Calculated properties

According to HSE06 hybrid DFT, Ti4RuPd [P4/mmm, #123] has a min. optical phonon freq. at Γ (imag. as negative) of 106.8 cm⁻¹.
According to PBE0, Al3In2As5 [Imm2, #44] has a min. optical phonon freq. at Γ (imag. as negative) of 53.92 cm⁻¹.